tetragonal Mg2HgSeTe2 (space group I-4m2, No. 119), under biaxial strain of +3.6% in the (001) plane / PBE / elastic strain energy: 8.859 meV atom⁻¹ / avg. in-plane stress (+ = tension): 1.210 GPa
w-BN (space group P63mc), +1% uniaxial strain along [1-100] / PBE / elastic strain energy: 1.627 meV atom⁻¹ / uniaxial stress (tension positive): 8.846 GPa
monoclinic MgSnGe2Sb4 (space group Cm, No. 8), -1.5% uniaxial strain parallel to [010] / LDA (remark: doubtful) / elastic strain energy: 2.321 meV atom⁻¹
monoclinic ordered Ga0.75Al0.25N (space group Cm, No. 8), under biaxial strain of +1% in the (001) plane / PET-OMat-S (machine-learned potential) / elastic strain energy: 2.538 meV atom⁻¹ / avg. in-plane stress (+ = tension): 3.478 GPa
monoclinic ordered SnS1.25Se0.75 (space group Cm, No. 8), -1.6% uniaxial strain parallel to [100] / PBEsol / elastic strain energy: 1.301 meV atom⁻¹ / uniaxial stress (tension positive): -1.029 GPa
orthorhombic ordered Sn0.125Si0.875 (space group Amm2, No. 38), under biaxial strain of +1% in the (001) plane / r2SCAN / elastic strain energy: 2.183 meV atom⁻¹ / avg. in-plane stress (+ = tension): 1.581 GPa
monoclinic Ge11Si (space group Cm, No. 8), under biaxial strain of -1% in the (010) plane / PBEsol / elastic strain energy: 2.427 meV atom⁻¹ / avg. in-plane stress (+ = tension): -1.682 GPa
TaWS4, isolated sheet, uniaxial strain of +2.25% in the sheet plane, transverse to the shortest primitive vector / PET-OMAD-S (machine-learned potential) / elastic strain energy: 4.753 meV atom⁻¹ / uniaxial stress (tension positive): 2.244 N/m
CdZn2O3 (space group Imm2), +3% biaxial strain in the (001) plane, other dimensions held / PET-MAD-S 1.6 (machine-learned potential) / elastic strain energy: 18.86 meV atom⁻¹ / avg. in-plane stress (+ = tension): 7.248 GPa
tetragonal TiNbCuRuAl4 (space group P-4m2, No. 115), +3% strain along [100], no Poisson relaxation / PET-OMAD-S (machine-learned potential) / elastic strain energy: 6.248 meV atom⁻¹ / uniaxial stress (tension positive): 3.958 GPa
AuAgHg2 (space group Pmm2), -0.75% biaxial strain in the (001) plane / PET-OMAD-S (machine-learned potential) / elastic strain energy: 0.442 meV atom⁻¹ / avg. in-plane stress (+ = tension): -0.496 GPa
nitratine (sodium nitrate), +1% uniaxial strain parallel to [11-20] / PBE / elastic strain energy: 0.169 meV atom⁻¹ / uniaxial stress (tension positive): 0.394 GPa